optB86b-vdW predicts that TiNiGeV(1 0 0) surface [Pmn21] (8.4 Å slab) has a density of states within about 0.2 eV of the Fermi level of 1.036 states/eV per atom, a spin polarisation near the Fermi level of 3.38 % and a largest spin moment on one atom of 1.165 μB.
GGA-PBE predicts that ordered TiSi0.5Ge0.5 [C2/m] has a formation energy of -0.5 eV per atom.
GGA-PBEsol predicts that zinc on the silicon site (14-fold site) in TiNbSi4 [F222] (with 6.25% zinc) has a lattice constant a of 4.812 Å, a lattice constant b of 8.244 Å, a lattice constant c of 8.591 Å, a mean distance from the doped site to its 14 nearest neighbours of 2.828 Å and a change in volume per atom of 0.702 %.
PBE+D2 gives Ag3CrO4Cl [P4/nmm] (remark: doubtful: it includes the strain energy of another functional's geometry) a formation energy of -0.9 eV per atom.
PET-OMat-S (machine-learned potential) predicts that In2Al4AsP5 [P3m1] has a formation energy of -0.4 eV per atom.
r²SCAN gives a neutral gallium-site vacancy (3-fold site) in AuGa8Sb [C2] (supercell size: 30 atoms) a density of states within about 0.4 eV of the Fermi level of 0.380 states/eV per atom.
GGA-PBE gives ordered Hf0.5Zr0.5O2(1 0 0) surface [Pmmn] (3.6 Å slab) a surface energy of 0.9 J/m².
SevenNet-l3i5 (machine-learned potential) predicts that Ca2ZrTiO6 [C2/m] has a shear modulus (Hill average) of 81.74 GPa, a Young's modulus (Hill average) of 209.8 GPa, a highest zone-centre vibration of the computed cell of 775.9 cm⁻¹, a Poisson's ratio (Hill average) of 0.283, a longitudinal speed of sound in a polycrystal of 8.038 km/s and a transverse speed of sound in a polycrystal of 4.421 km/s.